DFT results

Compound	Space group	System	Theory	Remark	Result	observed
Tb-Ga compound TbGa3	P63/mmc, No. 194	-	r2SCAN	4f moments left out	magnetic moment 0.00 μB/atom	-
strontium selenate	I41/a, No. 88	-	HSE06	-	calculated least direct gap 5.95 eV	-
Ca-Mg-Ir compound CaMg4Ir	Cmcm, No. 63	(041) slab	r2SCAN	-	surface energy 0.82 J/m2	-
B20 PtAl	-	-	G0W0@r2SCAN	-	lifetime of electrons at 2 eV by G0W0 15.4 fs; inelastic mean free path of electrons at 2 eV by G0W0 9.6 nm; inelastic mean free path of electrons at 5 eV by G0W0 3.8 nm; lifetime of holes at 2 eV by G0W0 11.8 fs; inelastic mean free path of holes at 2 eV by G0W0 3.4 nm	-
ThCr2Si2-type ScCo2Si2	-	-	r2SCAN	-	shear modulus 106 GPa; Young's modulus 263 GPa	-
cesium copper oxide CsCuO2	Cmcm, No. 63	temperature: 300	PBEsol	-	lattice thermal conductivity in its best direction at 300 K by the Boltzmann equation in PBEsol 9.08 W/(m K); mean lattice thermal conductivity with one isotope of each element at 300 K by the Boltzmann equation in PBEsol 3.76 W/(m K); share of the heat-carrying phonons' scattering that is by four-phonon collisions at 300 K by the Boltzmann equation in PBEsol 21.5 %; free path beyond which half of the heat is carried at 300 K by the Boltzmann equation in PBEsol 6.3 nm; lattice thermal conductivity along a at 300 K by the Boltzmann equation in PBEsol 0.95 W/(m K); lattice thermal conductivity along b at 300 K by the Boltzmann equation in PBEsol 1.07 W/(m K)	-
CrB-type vanadium monoboride	-	-	r2SCAN	-	density 5.72 g/cm³; energy above competing phases -56 meV/atom; cohesive energy 6.33 eV/atom; states at Fermi level 0.28 per eV per atom	density 5.6 g/cm³ (specific gravity)
MnCo2Al4	R-3m	(0001) surface	r2SCAN	-	work function 4.10 eV	-
monticellite (CaMgSiO4)	Pnma	-	phonons at Γ and the response to a field (r2SCAN)	-	static permittivity, as AMSET was given it 7.2; polar phonon's effective energy 69 meV	-
1T-MoS2	P-3m1	(01-11) surface	r2SCAN+rVV10	perhaps lowered by a distortion	surface energy 0.30 J/m2	-
magnesium cadmium selenide MgCdSe2	P-4m2, No. 115	-	AMSET without the carriers' screening of phonons (r2SCAN's bands fitted to HSE06's, with spin-orbit coupling)	-	mobility of electrons at 600 K by AMSET 79 cm²/(V s); peak power factor with electrons at 600 K by AMSET 3.3 μW/(cm K²); Seebeck coefficient with 10¹⁹ electrons per cm³ at 600 K by AMSET -178 μV/K; peak figure of merit with electrons at 600 K for an assumed lattice 0.17; mobility of electrons at 600 K by AMSET along the second-best axis 81 cm²/(V s); rate at which polar phonons scatter electrons in the pure crystal at 600 K 115.6 per ps	-
silver zinc tin sulfide	I-42m, No. 121	-	HSE06 with spin-orbit coupling	-	inversion energy by HSE06 (negative if inverted) 1.32 eV; band gap by HSE06 with spin-orbit coupling 1.32 eV; topological band gap by HSE06 0.00 eV	-
ZnGa4As4S	R3m, No. 160	-	r2SCAN	-	density 5.06 g/cm³; energy above competing phases 22 meV/atom; cohesive energy 3.26 eV/atom	-
calcium yttrium oxide CaY2O4	Fd-3m, No. 227	-	PBE0	-	calculated band gap 6.53 eV	-
yttrium molybdenum nitride YMoN2	Pnma, No. 62	(112) slab	r2SCAN	-	work function 3.84 eV	-
bismuth aluminum sulfide Bi4Al2S9	P-3c1, No. 165	-	HSE06+D3	-	magnetic moment 0.00 μB/atom	-
MgTeO4	P2/c	-	r2SCAN's bands fitted to HSE06's (with spin-orbit coupling)	-	band gap of the bands used, in HSE06 with spin-orbit coupling 3.65 eV	-
barium tin oxide BaSn2O5	Pbam, No. 55	temperature: 300	Boltzmann equation in PET-MAD, on a structure that the potential relaxed and DFT didn't	-	mean lattice thermal conductivity at 300 K by the Boltzmann equation in a learned potential 7.79 W/(m K); lattice thermal conductivity in its best direction at 300 K by the Boltzmann equation in a learned potential 8.86 W/(m K); lattice thermal conductivity in its worst direction at 300 K by the Boltzmann equation in a learned potential 6.55 W/(m K); ratio of the best direction's lattice thermal conductivity to the worst's at 300 K by the Boltzmann equation in a learned potential 1.35; mean lattice thermal conductivity with one isotope of each element at 300 K by the Boltzmann equation in a learned potential 7.88 W/(m K); mean width of the phonons, as a share of their frequency, at 300 K by the Boltzmann equation in a learned potential 1.28 %	-
stannite copper zinc germanium sulfide	I-42m, No. 121	-	HSE06, of the electrons alone, at long wavelengths	-	birefringence 0.090; refractive index 2.542	Cu2ZnGeS4 (phase not stated): refractive index 2.65 (at 886 nm, at photon energy 1.4 eV)
Sc5GeTe4(110) slab	I4/m, No. 87	-	r2SCAN	-	work function 3.29 eV	-
Cd4O3S(110) slab	I-42m, No. 121	-	r2SCAN	-	surface energy 0.73 J/m2	-
Ba-Ag-In compound Ba3Ag3In	Cmcm, No. 63	-	isotropic Eliashberg theory in r2SCAN	-	superconducting temperature by isotropic Eliashberg theory 0.3 K	-
Y-Co-Cu compound YCoCu	Imma, No. 74	-	r2SCAN	-	density 7.27 g/cm³; energy above competing phases 100 meV/atom; cohesive energy 4.34 eV/atom; states at Fermi level 0.54 per eV per atom	-
Ga4GeSb2Te	I-42m, No. 121	-	r2SCAN+rVV10	-	lattice thermal conductivity along a at 300 K by the Boltzmann equation in r2SCAN 14.00 W/(m K); lattice thermal conductivity along b at 300 K by the Boltzmann equation in r2SCAN 14.00 W/(m K); lattice thermal conductivity along c at 300 K by the Boltzmann equation in r2SCAN 12.29 W/(m K); free path beyond which half of the heat is carried at 300 K by the Boltzmann equation in r2SCAN 123.9 nm; mean lattice thermal conductivity with one isotope of each element at 300 K by the Boltzmann equation in r2SCAN 13.73 W/(m K); share of the heat-carrying phonons' scattering that is by four-phonon collisions at 300 K by the Boltzmann equation in r2SCAN 11.5 %	-